[r2SCAN, from the optical spectrum] BaRhCd2F [I4/mmm], wavelength: 633, thickness: 10: plasma energy of the free electrons = 3.03 eV
[r2SCAN, from the optical spectrum] SrPt₂Ga₂ [I4/mmm]: plasma energy of the free electrons = 6.09 eV
[r2SCAN, from the optical spectrum] Ca₂GaGe₃ [P6₃/mmc]: plasma energy of the free electrons = 3.61 eV
[PBE, from the optical spectrum] Ti₂AlC MAX phase, wavelength: 450, thickness: 10: plasma energy of the free electrons = 3.75 eV
[r2SCAN, from the optical spectrum] ThRh₃C [Pm3̄m]: plasma energy of the free electrons = 3.37 eV
[PBEsol, from the optical spectrum] germanium phosphide [Fm3̄m], wavelength: 800, thickness: 10: plasma energy of the free electrons = 10.19 eV
[r2SCAN, from the optical spectrum] AuGa2 [Fm-3m]: plasma energy of the free electrons = 7.73 eV
[r2SCAN, from the optical spectrum] Hf₂NCl₂ [R3̄m], wavelength: 633, thickness: 10: plasma energy of the free electrons = 4.54 eV
[r2SCAN+rVV10, from the optical spectrum] Chevrel phase InMo₆S₈: plasma energy of the free electrons = 1.68 eV
[r2SCAN, from the optical spectrum] NaPd₃SnSi [Imm2]: plasma energy of the free electrons = 2.85 eV
[r2SCAN, from the optical spectrum] CaPt₂Si [I4/mcm]: plasma energy of the free electrons = 4.08 eV
[r2SCAN, from the optical spectrum] GaAl₂Ge₃ [P2/m]: plasma energy of the free electrons = 10.83 eV
[r2SCAN, from the optical spectrum] Li2Hg2In [P4/mbm]: plasma energy of the free electrons = 6.51 eV
[r2SCAN+rVV10, from the optical spectrum] HgTaS2 [P63/mmc]: plasma energy of the free electrons = 3.88 eV
[r2SCAN, from the optical spectrum] Ba₂PdAl₇ [P4mm]: plasma energy of the free electrons = 4.12 eV
[r2SCAN, from the optical spectrum] LiCaAl [Pnma]: plasma energy of the free electrons = 2.30 eV